compound; symmetry; case; theory; remark; result
HfZrO4; Pc; Sc on Hf's site next to interstitial H, net spin 1 μB at charge +1 and 0 μB at charge 0, in a metastable form at charge +1; r²SCAN; "one charge would lose its carrier to a band; the host also self-traps holes; from an extrapolated curve; such barriers missed their lab check, and real ones can be far lower"; "classical h⁺ capture barrier (CCD curve crossing, q_initial = 0) 0.27 eV; nonradiative hole capture barrier in the Marcus approximation, charge state 0 before capture 0.29 eV"
baddeleyite (O2Zr); -; titanium–magnesium defect pair (Ti_Zr–Mg_Zr), charge -1, spin 1/2, about C1 symmetry, nucleus: O with 2 Zr at 2.01 to 2.04 Å and 1 Mg at 2.10 Å, 2.71 Å from the atom with the most spin; r2SCAN on HSE06 geometries; "this charge is never the stable one; in a test radical the isotropic part was over 25% off the all-electron value"; "isotropic ¹⁷O HFCC -11.0 MHz; ¹⁷O dipolar hyperfine coupling T (A∥ = a_iso + 2T) -10.5 MHz"
bare Ir(111); -; "F atom (bonded to Ta, and to Ir of the surface; one of 2 alike) of intact adsorbed TaF5, coverage 0.98 per nm²"; RPBE ΔSCF on r2SCAN+rVV10 geometries; its lab check passed, but had no case like this; EB(F 1s) (EF = 0, calibrated to one experimental line) 683.93 eV
O-site N with added F close to the a-SiO2/a-InGaZnO4 interface; -; 3.0 Å from interface 1 on the amorphous InGaZnO4 side; HSE06; "one site in one model; a metastable level; the glass itself may hold the carrier; its depth differs with its charge; this method missed its lab check"; Et − Ev (-1/-2), a-InGaZnO4 1.74 eV